First-principles data

Compound & Symmetry & Functional & Energy separation to the next conduction band at the CBM [eV] & Minimum splitting between the top two valence bands near the VBM [eV] & Hole effective mass in the lightest direction [mₑ] & Maximum eigenvalue of the hole effective-mass tensor [mₑ] & Energy separation between the VBM and the opposite-spin valence band edge [eV] & VB1–VB2 splitting at the VBM [eV] & experimental value \\
\hline
hexagonal SiC & P6$_3$ & r²SCAN & 1.25 & 0.20 & 0.32 & 1.48 & 0.00 & 0.29 & SiC (6H, P63mc): hole mass 1 m_e (single overall value) \\